DFT results

crystal & system & theory & remark & result \\
\hline
polar o-phase (Pca21) ZrO$_{2}$ (111) film with 8 layers of metal ions and vacuum on both sides & polar axis [001], adsorbed species: OH⁻ (positive face) and H⁺ (negative face), 1 each per 46 Å² & r²SCAN+rVV10 & not checked against measurements & spacing between cation layers 1 and 2 (counted from the polarization's positive face) 2.975 Å; spacing between cation layers 2 and 3 (counted from the polarization's positive face) 2.958 Å; spacing between cation layers 3 and 4 (counted from the polarization's positive face) 2.964 Å; spacing between cation layers 4 and 5 (counted from the polarization's positive face) 2.966 Å; spacing between cation layers 5 and 6 (counted from the polarization's positive face) 2.966 Å; spacing between cation layers 6 and 7 (counted from the polarization's positive face) 2.971 Å \\
substrate-free HfO$_{2}$ film 6 cation layers thick, cut parallel to the (110) plane of the tetragonal P42/nmc crystal & symmetry-constrained bare 2×1 slab, indexed to a 3.6 × 3.6 × 5.2 Å cell & r²SCAN+rVV10 & not checked against measurements; keeps its phase only while its symmetry is held & spacing between cation layers 1 and 2 (counted from the surface, mean of both faces) 2.582 Å; spacing between cation layers 2 and 3 (counted from the surface, mean of both faces) 2.551 Å; spacing between cation layers 3 and 4 (counted from the surface, mean of both faces) 2.538 Å \\